HSE06 hybrid DFT gives Rh on Ga's site in wurtzite GaN in P63mc (charge -1, spin 3/2, about C3v symmetry, nucleus: Ga with 4 N at 1.93 to 1.95 Å, 6.38 Å from the atom with the most spin, mean of 6 alike) (remark: the isotropic part lacks core polarization) a principal ⁶⁹Ga hyperfine value (smallest in size) of 1.88 MHz, a principal ⁶⁹Ga hyperfine value (middle in size) of 1.93 MHz and a principal ⁶⁹Ga hyperfine value (largest in size) of 2.36 MHz.